Relaxed structures from a DFT study of an O vacancy in a stack of monoclinic HfO2(001) between TiN(111) electrodes

They can include metastable forms and reference structures, such as a clean host or a free molecule. Learned potentials proposed many of the starting structures, and made any amorphous part.

A periodic cell (Hf72N60O143Ti80, net moment 0.4 μB), relaxed in r2SCAN:
355
Lattice="15.3412 0 0 0 10.3626 0 -0.6477 1.15 25.4566" pbc="T T T"
Ti 14.103 2.774 0.001
Ti 4.85 7.963 0.011
Ti 9.403 0.086 0.133
Ti 0.28 0.218 0.081
Ti 6.441 0.168 0.074
Ti 1.737 2.721 0.11
Ti 4.871 2.702 0.055
Ti 7.951 2.782 0.089
Ti 9.411 5.333 0.11
Ti 0.238 5.404 0.1
Ti 1.737 7.938 0.116
Ti 7.895 7.949 0.065
N 1.849 1 1.137
N 4.848 1.006 1.147
N 11.027 1.018 1.13
N 14.072 1.051 1.135
N 3.336 3.598 1.131
N 6.393 3.63 1.133
N 12.545 3.649 1.122
N 1.829 6.183 1.114
N 4.846 6.192 1.119
N 11.019 6.199 1.103
N 14.032 6.239 1.136
N 0.227 8.807 1.145
N 12.525 8.825 1.104
N 7.93 1.032 1.221
N 0.255 3.619 1.157
N 9.488 3.596 1.168
N 7.923 6.206 1.173
N 9.47 8.747 1.18
N 3.321 8.775 1.155
N 6.402 8.774 1.169
Ti 3.33 1.843 2.331
Ti 12.553 1.879 2.289
Ti 1.821 4.487 2.332
Ti 4.857 4.463 2.295
Ti 11.027 4.481 2.311
Ti 14.049 4.48 2.311
Ti 3.326 7.028 2.307
Ti 9.466 7.081 2.346
Ti 12.533 7.053 2.271
Ti 4.862 9.648 2.331
Ti 1.812 9.657 2.336
Ti 11.015 9.661 2.339
Ti 14.05 9.66 2.303
Ti 0.27 1.882 2.385
Ti 6.416 1.894 2.373
Ti 9.452 1.908 2.37
Ti 7.913 4.479 2.364
Ti 6.406 7.041 2.358
Ti 0.247 7.078 2.365
Ti 7.934 9.641 2.389
N 12.53 0.173 3.562
N 1.795 2.73 3.595
N 4.856 2.739 3.579
N 7.938 2.756 3.612
N 11.013 2.76 3.58
N 14.058 2.757 3.566
N 0.258 5.33 3.58
N 3.325 5.328 3.576
N 6.39 5.332 3.583
N 9.476 5.336 3.598
N 12.53 5.357 3.558
N 1.792 7.909 3.591
N 4.86 7.913 3.577
N 7.936 7.918 3.608
N 11.008 7.935 3.582
N 14.05 7.94 3.561
N 0.255 10.507 3.583
N 3.322 10.505 3.585
N 6.393 10.514 3.593
N 9.482 10.518 3.605
Ti 1.78 0.993 4.849
Ti 4.852 0.992 4.82
Ti 7.928 1.032 4.827
Ti 11.005 1.047 4.848
Ti 14.068 1.033 4.809
Ti 0.264 3.625 4.807
Ti 3.315 3.584 4.807
Ti 6.4 3.603 4.82
Ti 12.529 3.609 4.822
Ti 1.776 6.177 4.839
Ti 4.844 6.169 4.806
Ti 7.932 6.217 4.829
Ti 11 6.227 4.844
Ti 14.074 6.218 4.803
Ti 0.264 8.805 4.802
Ti 3.313 8.763 4.818
Ti 6.399 8.783 4.828
Ti 12.533 8.789 4.82
Ti 9.461 3.615 4.861
Ti 9.46 8.794 4.867
N 0.259 1.847 6.023
N 3.328 1.85 6.024
N 6.395 1.858 6.012
N 9.485 1.887 6.018
N 12.498 1.931 6.04
N 1.803 4.431 6.027
N 4.844 4.487 5.994
N 7.915 4.464 6.046
N 11.008 4.49 6.031
N 14.076 4.472 5.999
N 0.258 7.028 6.022
N 3.329 7.031 6.021
N 6.39 7.037 6.01
N 9.487 7.068 6.02
N 12.5 7.11 6.036
N 1.802 9.611 6.029
N 7.916 9.643 6.049
N 14.077 9.65 6
N 4.84 9.665 5.995
N 11.008 9.671 6.031
Ti 1.783 2.704 7.143
Ti 14.082 2.71 7.094
Ti 4.896 2.772 7.064
Ti 6.4 5.29 7.123
Ti 9.452 5.373 7.127
Ti 12.611 5.365 7.072
Ti 1.78 7.881 7.141
Ti 14.082 7.89 7.096
Ti 4.899 7.95 7.065
Ti 6.397 10.47 7.12
Ti 12.612 10.546 7.075
Ti 9.451 10.556 7.127
Ti 7.925 2.69 7.192
Ti 0.254 5.246 7.154
Ti 3.344 5.297 7.175
Ti 7.926 7.865 7.192
Ti 0.251 10.427 7.157
Ti 3.344 10.477 7.179
Ti 11.004 2.835 7.265
Ti 11.004 8.015 7.265
O 13.952 1.061 8.436
O 3.35 3.431 8.389
O 13.949 6.24 8.44
O 3.35 8.609 8.385
O 7.925 0.883 8.548
O 6.267 3.536 8.456
O 7.92 6.067 8.548
O 6.271 8.718 8.455
O 0.429 3.533 8.556
O 0.428 8.712 8.555
O 11.207 2.874 9.289
O 11.206 8.054 9.289
Hf 4.23 1.768 9.639
Hf 4.23 6.948 9.64
Hf 9.524 1.874 9.683
Hf 9.523 7.054 9.684
Hf 2.163 4.517 9.809
Hf 2.163 9.699 9.805
Hf 15.009 2.066 9.869
Hf 7.286 4.516 9.939
Hf 12.243 4.472 9.876
Hf 15.008 7.249 9.87
Hf 7.286 9.697 9.94
Hf 12.242 9.652 9.877
O 5.597 0.489 10.316
O 5.598 5.672 10.318
O 10.65 5.558 10.416
O 10.645 10.733 10.413
O 0.576 5.585 10.474
O 0.569 10.756 10.461
O 13.782 3.406 10.833
O 13.779 8.585 10.837
O 8.741 3.337 10.941
O 8.741 8.518 10.943
O 3.541 3.313 10.974
O 3.537 8.494 10.971
O 3.158 0.716 11.184
O 8.29 0.767 11.236
O 13.5 0.834 11.202
O 3.163 5.893 11.191
O 8.292 5.948 11.238
O 13.504 6.014 11.213
O 0.992 3.204 11.398
O 0.986 8.376 11.401
O 6.309 3.544 11.592
O 6.308 8.726 11.595
O 11.479 3.65 11.851
O 11.48 8.83 11.857
Hf 4.73 4.776 12.135
Hf 14.922 4.776 12.144
Hf 4.724 9.957 12.13
Hf 14.919 9.957 12.138
Hf 9.844 4.808 12.22
Hf 9.842 9.989 12.221
Hf 2.431 2.209 12.552
Hf 7.567 2.229 12.57
Hf 12.682 2.224 12.565
Hf 2.429 7.383 12.55
Hf 7.568 7.412 12.573
Hf 12.681 7.403 12.572
O 5.955 1.001 12.942
O 5.96 6.182 12.946
O 0.882 0.901 12.999
O 11.04 1.077 12.958
O 0.9 6.051 13.036
O 11.045 6.251 12.967
O 4.023 3.315 13.522
O 14.269 3.274 13.495
O 4.02 8.493 13.517
O 14.269 8.456 13.506
O 9.138 3.308 13.568
O 9.141 8.489 13.575
O 13.817 0.626 13.814
O 3.579 0.673 13.78
O 8.686 0.671 13.823
O 13.828 5.809 13.832
O 3.587 5.858 13.796
O 8.69 5.854 13.829
O 1.613 3.039 14.297
O 6.746 3.003 14.346
O 1.605 8.217 14.274
O 6.749 8.185 14.349
O 11.96 2.885 14.491
O 11.96 8.06 14.495
Hf 0.007 1.748 14.771
Hf 5.128 1.77 14.761
Hf 10.254 1.772 14.804
Hf 0.013 6.937 14.784
Hf 10.256 6.948 14.813
Hf 5.132 6.957 14.77
Hf 2.898 4.384 15.188
Hf 8.017 4.371 15.206
Hf 13.149 4.351 15.231
Hf 13.139 9.539 15.218
Hf 2.893 9.552 15.176
Hf 8.019 9.552 15.211
O 11.447 5.468 15.54
O 11.439 10.642 15.524
O 6.372 5.564 15.573
O 1.271 10.748 15.581
O 6.37 10.738 15.566
O 1.323 5.65 15.666
O 14.702 3.235 16.143
O 4.448 3.257 16.132
O 4.453 8.441 16.127
O 9.586 3.263 16.178
O 9.59 8.44 16.191
O 14.706 8.435 16.161
O 4.012 5.897 16.433
O 9.115 5.91 16.435
O 4.002 11.081 16.403
O 9.114 11.09 16.415
O 14.241 11.085 16.432
O 14.264 5.916 16.457
O 7.2 3.595 16.994
O 2.123 3.665 17.033
O 2.095 8.773 17.001
O 7.21 8.776 17.012
O 12.408 3.714 17.133
O 12.408 8.891 17.131
Hf 5.571 4.795 17.4
Hf 10.691 4.805 17.415
Hf 0.457 9.989 17.411
Hf 5.555 9.961 17.387
Hf 10.683 9.978 17.405
Hf 0.516 4.879 17.459
Hf 3.33 2.203 17.806
Hf 8.452 2.206 17.817
Hf 13.61 2.222 17.833
Hf 3.3 7.357 17.819
Hf 8.465 7.391 17.841
Hf 13.592 7.406 17.855
O 11.871 1.126 18.098
O 11.873 6.318 18.122
O 6.82 0.977 18.215
O 1.671 1.056 18.157
O 6.829 6.168 18.23
O -0.177 3.347 18.778
O 4.893 3.314 18.756
O 10.009 3.309 18.777
O -0.199 8.531 18.814
O 4.873 8.487 18.761
O 10.018 8.503 18.808
O 9.558 5.843 19.039
O 4.441 11.031 19.016
O 9.535 11.012 19.004
O 4.452 5.857 19.055
O 14.748 5.861 19.053
O 14.675 11.035 19.059
O 7.625 2.973 19.603
O 2.544 8.063 19.641
O 7.639 8.148 19.649
O 2.564 2.905 19.657
O 12.883 2.824 19.756
O 12.865 8.019 19.789
Hf 11.156 1.725 19.985
Hf 6.012 1.752 20.011
Hf 6.032 6.926 20.037
Hf 11.142 6.925 20.032
Hf 0.886 1.777 20.053
Hf 0.885 6.972 20.083
Hf 8.906 4.35 20.433
Hf 3.721 4.377 20.414
Hf 14.037 4.372 20.449
Hf 3.733 9.549 20.397
Hf 8.88 9.585 20.445
Hf 14.029 9.563 20.484
O 12.33 5.458 20.67
O 12.316 10.611 20.705
O 2.08 5.531 20.775
O 2.09 10.69 20.751
O 7.291 5.584 20.948
O 7.246 10.762 20.963
O 10.552 3.293 21.317
O 0.214 3.223 21.422
O 5.296 3.222 21.366
O 5.318 8.414 21.366
O 10.458 8.459 21.405
O 0.188 8.407 21.492
O 9.947 11.068 21.547
O 4.861 11.046 21.622
O 4.911 5.831 21.703
O -0.276 5.853 21.726
O 9.957 5.878 21.651
O -0.263 11.047 21.693
O 8.102 3.464 22.162
O 2.942 3.673 22.238
O 2.988 8.863 22.249
O 7.998 8.707 22.289
O 13.269 3.832 22.365
O 13.273 9.071 22.507
Hf 6.434 4.588 22.61
Hf 6.318 9.855 22.649
Hf 1.269 4.745 22.723
Hf 11.533 4.776 22.677
Hf 1.32 9.939 22.732
Hf 11.45 9.932 22.697
Hf 14.044 2.037 22.862
Hf 4.033 2.144 22.931
Hf 9.681 2.301 22.94
Hf 4.105 7.317 22.923
Hf 14.08 7.263 22.916
Hf 9.403 7.451 22.937
O 12.108 1.476 23.104
O 12.17 6.622 23.166
O 2.264 1.255 23.307
O 2.473 6.273 23.303
O 5.663 3.123 24.064
O 5.716 8.306 24.084
O -0.123 3.071 24.191
O 7.345 5.625 24.151
O 4.522 10.803 24.231
O 7.248 10.785 24.23
O 10.119 10.934 24.234
O 8.718 2.962 24.539
Ti 2.677 1.198 25.345
Ti 11.926 1.306 25.251
Ti 2.645 6.417 25.327
Ti 11.919 6.5 25.27
Ti 10.383 3.9 25.419
Ti 10.338 9.107 25.409
Ti 13.429 9.133 25.406
Ti 5.773 6.522 25.452

A periodic cell (Hf72N60O143Ti80, net moment 0.7 μB), relaxed in HSE06:
355
Lattice="15.3412 0 0 0 10.3626 0 -0.6477 1.15 25.4566" pbc="T T T"
Ti 6.418 5.38 0.043
Ti 4.818 7.982 0.04
Ti 14.065 7.984 0.012
Ti 0.262 0.227 0.129
Ti 6.429 0.171 0.115
Ti 1.71 2.721 0.135
Ti 4.851 2.702 0.103
Ti 7.946 2.769 0.118
Ti 14.082 2.779 0.056
Ti 9.393 5.338 0.141
Ti 0.217 5.413 0.117
Ti 7.859 7.963 0.107
Ti 9.397 0.105 0.171
Ti 1.725 7.942 0.153
N 11.016 1.024 1.145
N 3.316 3.592 1.149
N 1.812 6.192 1.146
N 4.832 6.195 1.146
N 11.005 6.199 1.12
N 12.513 8.832 1.14
N 1.838 1.012 1.166
N 4.825 1.016 1.182
N 7.913 1.024 1.245
N 14.059 1.052 1.171
N 0.247 3.62 1.187
N 6.386 3.635 1.155
N 9.484 3.602 1.186
N 12.529 3.658 1.156
N 7.912 6.212 1.194
N 14.015 6.242 1.175
N 0.21 8.805 1.182
N 3.301 8.784 1.181
N 6.384 8.77 1.199
N 9.454 8.756 1.196
Ti 3.296 1.841 2.348
Ti 12.539 1.882 2.287
Ti 1.825 4.491 2.313
Ti 4.82 4.458 2.299
Ti 11.021 4.482 2.324
Ti 14.037 4.487 2.33
Ti 3.317 7.04 2.313
Ti 9.443 7.079 2.331
Ti 12.501 7.055 2.266
Ti 4.845 9.649 2.32
Ti 1.796 9.658 2.33
Ti 11.008 9.664 2.344
Ti 14.036 9.668 2.328
Ti 0.261 1.88 2.407
Ti 6.426 1.899 2.386
Ti 9.427 1.915 2.35
Ti 7.885 4.496 2.38
Ti 6.402 7.037 2.362
Ti 0.226 7.083 2.396
Ti 7.919 9.658 2.409
N 9.47 0.164 3.608
N 12.512 0.179 3.568
N 1.782 2.738 3.605
N 4.84 2.741 3.582
N 7.924 2.763 3.619
N 11.004 2.766 3.58
N 14.039 2.766 3.575
N 0.245 5.333 3.577
N 3.308 5.33 3.582
N 6.374 5.339 3.586
N 9.46 5.343 3.6
N 12.514 5.363 3.563
N 1.776 7.916 3.6
N 4.841 7.911 3.582
N 7.923 7.921 3.611
N 10.997 7.937 3.579
N 14.032 7.948 3.569
N 0.239 10.51 3.589
N 3.305 10.509 3.594
N 6.375 10.523 3.6
Ti 4.866 0.966 4.817
Ti 7.928 1.066 4.835
Ti 10.988 1.055 4.839
Ti 14.029 1.061 4.832
Ti 3.294 3.581 4.823
Ti 6.359 3.616 4.832
Ti 12.536 3.595 4.83
Ti 0.271 3.664 4.794
Ti 1.75 6.138 4.835
Ti 4.853 6.143 4.797
Ti 10.988 6.233 4.838
Ti 14.035 6.241 4.822
Ti 7.938 6.256 4.843
Ti 0.271 8.844 4.803
Ti 3.287 8.762 4.828
Ti 6.358 8.796 4.83
Ti 12.545 8.774 4.825
Ti 1.746 0.956 4.852
Ti 9.436 3.605 4.853
Ti 9.44 8.784 4.865
N 0.25 1.847 6.016
N 3.317 1.854 6.02
N 6.376 1.861 5.998
N 9.493 1.897 5.987
N 12.459 1.938 6.028
N 1.8 4.437 6.007
N 4.804 4.49 5.973
N 7.892 4.467 6.029
N 10.996 4.5 6.007
N 14.067 4.476 5.979
N 0.25 7.027 6.013
N 3.32 7.037 6.015
N 6.372 7.038 5.995
N 9.501 7.076 5.993
N 12.463 7.115 6.024
N 1.802 9.617 6.013
N 7.894 9.645 6.031
N 4.799 9.666 5.974
N 10.996 9.68 6.006
N 14.066 9.654 5.983
Ti 4.914 2.8 7.049
Ti 4.92 7.976 7.046
Ti 1.744 2.743 7.107
Ti 14.059 2.704 7.077
Ti 0.253 5.205 7.129
Ti 3.329 5.302 7.133
Ti 6.369 5.264 7.098
Ti 9.43 5.396 7.088
Ti 12.624 5.383 7.053
Ti 1.745 7.917 7.107
Ti 14.056 7.882 7.078
Ti 0.25 10.383 7.132
Ti 6.367 10.446 7.094
Ti 3.33 10.482 7.137
Ti 9.429 10.582 7.088
Ti 12.622 10.564 7.056
Ti 7.93 2.66 7.154
Ti 10.99 2.848 7.224
Ti 7.929 7.839 7.152
Ti 10.989 8.028 7.222
O 13.945 1.074 8.41
O 3.326 3.402 8.369
O 6.26 3.535 8.434
O 13.943 6.253 8.413
O 3.329 8.582 8.365
O 6.264 8.718 8.43
O 7.918 0.88 8.53
O 0.413 3.53 8.541
O 7.912 6.064 8.527
O 0.412 8.709 8.541
O 11.202 2.876 9.24
O 11.199 8.056 9.239
Hf 4.243 1.753 9.619
Hf 4.241 6.933 9.619
Hf 9.54 1.856 9.652
Hf 9.538 7.035 9.651
Hf 15.014 2.051 9.849
Hf 2.181 4.509 9.795
Hf 2.181 9.69 9.791
Hf 12.239 4.449 9.857
Hf 7.296 4.509 9.909
Hf 15.014 7.233 9.851
Hf 12.237 9.627 9.858
Hf 7.297 9.689 9.909
O 5.61 0.484 10.304
O 5.611 5.667 10.307
O 10.691 5.581 10.431
O 10.686 10.755 10.426
O 0.6 5.584 10.463
O 0.594 10.756 10.452
O 13.793 3.406 10.815
O 13.791 8.585 10.818
O 8.747 3.323 10.912
O 8.747 8.503 10.914
O 3.553 3.298 10.957
O 3.549 8.479 10.954
O 3.18 0.702 11.173
O 8.312 0.751 11.215
O 13.535 0.835 11.192
O 3.184 5.88 11.179
O 8.315 5.933 11.217
O 13.539 6.016 11.203
O 1.007 3.199 11.379
O 1.002 8.372 11.38
O 6.325 3.539 11.572
O 6.325 8.721 11.573
O 11.475 3.613 11.806
O 11.477 8.793 11.812
Hf 4.75 4.765 12.122
Hf 14.942 4.766 12.129
Hf 4.746 9.945 12.117
Hf 14.938 9.948 12.123
Hf 9.861 4.796 12.203
Hf 9.858 9.977 12.203
Hf 2.443 2.195 12.542
Hf 2.44 7.371 12.541
Hf 7.579 2.218 12.553
Hf 12.69 2.212 12.556
Hf 7.58 7.402 12.555
Hf 12.69 7.39 12.564
O 5.97 0.992 12.937
O 5.974 6.173 12.941
O 0.899 0.891 12.995
O 11.068 1.043 12.971
O 0.912 6.048 13.029
O 11.074 6.216 12.981
O 4.03 3.309 13.511
O 14.274 3.267 13.48
O 14.274 8.449 13.492
O 4.026 8.487 13.505
O 9.142 3.299 13.55
O 9.145 8.48 13.556
O 3.6 0.668 13.777
O 8.706 0.664 13.811
O 8.71 5.847 13.817
O 13.85 5.804 13.828
O 3.606 5.853 13.79
O 13.839 10.983 13.809
O 1.625 3.034 14.28
O 6.758 2.999 14.327
O 1.619 8.213 14.26
O 6.76 8.181 14.329
O 11.957 2.904 14.457
O 11.956 8.079 14.461
Hf 0.023 1.745 14.763
Hf 5.144 1.768 14.755
Hf 10.267 1.768 14.794
Hf 0.03 6.933 14.778
Hf 10.269 6.944 14.802
Hf 5.147 6.955 14.762
Hf 13.157 4.349 15.226
Hf 2.908 4.378 15.185
Hf 8.024 4.367 15.198
Hf 2.904 9.55 15.174
Hf 8.026 9.549 15.203
Hf 13.148 9.537 15.214
O 11.464 10.661 15.54
O 11.471 5.488 15.556
O 6.384 5.563 15.576
O 6.383 10.737 15.57
O 1.289 10.751 15.587
O 1.334 5.639 15.661
O 14.701 3.226 16.133
O 4.455 3.253 16.129
O 4.46 8.437 16.123
O 9.587 3.26 16.168
O 9.591 8.438 16.18
O 14.711 8.431 16.153
O 4.027 5.894 16.435
O 9.132 5.906 16.43
O 4.022 11.077 16.41
O 9.131 11.086 16.412
O 14.263 11.076 16.434
O 14.286 5.909 16.46
O 2.129 3.65 17.018
O 7.209 3.59 16.984
O 2.105 8.765 16.99
O 7.217 8.77 17.001
O 12.402 3.687 17.103
O 12.404 8.863 17.101
Hf 5.583 4.79 17.4
Hf 10.703 4.801 17.41
Hf 0.476 9.987 17.413
Hf 5.57 9.958 17.391
Hf 10.698 9.977 17.398
Hf 0.538 4.879 17.462
Hf 3.34 2.201 17.815
Hf 8.457 2.203 17.819
Hf 13.62 2.221 17.834
Hf 3.309 7.356 17.826
Hf 8.471 7.386 17.84
Hf 13.603 7.404 17.855
O 11.897 1.101 18.12
O 11.901 6.288 18.145
O 1.693 1.042 18.18
O 6.83 0.975 18.226
O 6.84 6.162 18.239
O -0.174 3.349 18.777
O 4.898 3.315 18.763
O 10.009 3.31 18.776
O -0.195 8.533 18.81
O 4.877 8.49 18.768
O 10.019 8.502 18.8
O 9.576 5.843 19.04
O 4.461 11.035 19.039
O 9.557 11.013 19.005
O 4.468 5.859 19.067
O 14.77 5.865 19.064
O 14.697 11.044 19.07
O 2.565 2.924 19.649
O 7.634 2.973 19.604
O 2.549 8.082 19.638
O 7.649 8.147 19.644
O 12.873 2.861 19.726
O 12.86 8.05 19.759
Hf 11.168 1.734 19.989
Hf 6.029 1.753 20.027
Hf 6.047 6.926 20.044
Hf 11.16 6.924 20.032
Hf 0.899 1.783 20.067
Hf 0.896 6.983 20.092
Hf 3.726 4.381 20.428
Hf 8.915 4.355 20.444
Hf 3.739 9.556 20.419
Hf 8.906 9.579 20.442
Hf 14.044 4.376 20.46
Hf 14.032 9.571 20.494
O 12.366 5.499 20.719
O 12.348 10.661 20.744
O 2.099 5.555 20.809
O 2.109 10.709 20.787
O 7.294 5.579 20.964
O 7.267 10.752 20.965
O 10.551 3.293 21.329
O 0.218 3.233 21.429
O 5.293 3.217 21.382
O 5.324 8.408 21.381
O 10.48 8.464 21.398
O 0.188 8.413 21.492
O 9.963 11.068 21.558
O 4.923 5.831 21.731
O 9.974 5.88 21.654
O 4.892 11.037 21.669
O -0.254 11.052 21.72
O -0.267 5.862 21.751
O 8.102 3.462 22.166
O 2.938 3.661 22.235
O 13.26 3.802 22.345
O 8.036 8.688 22.279
O 2.989 8.853 22.255
O 13.26 9.044 22.467
Hf 6.441 4.575 22.623
Hf 6.371 9.829 22.641
Hf 1.288 4.762 22.727
Hf 11.548 4.773 22.705
Hf 11.46 9.939 22.717
Hf 1.325 9.936 22.758
Hf 14.037 2.032 22.902
Hf 14.061 7.264 22.948
Hf 4.022 2.14 22.969
Hf 9.684 2.304 22.962
Hf 4.114 7.326 22.953
Hf 9.46 7.457 22.958
O 12.104 1.469 23.154
O 12.136 6.634 23.204
O 2.257 1.249 23.339
O 2.49 6.271 23.339
O 5.637 3.134 24.09
O 5.705 8.327 24.105
O -0.153 3.068 24.235
O 7.288 5.602 24.197
O 4.473 10.84 24.317
O 7.215 10.771 24.257
O 10.098 10.953 24.262
O 8.699 2.963 24.553
Ti 11.919 1.304 25.287
Ti 2.634 6.425 25.346
Ti 11.919 6.498 25.305
Ti 2.648 1.198 25.378
Ti 10.386 3.901 25.431
Ti 10.334 9.122 25.422
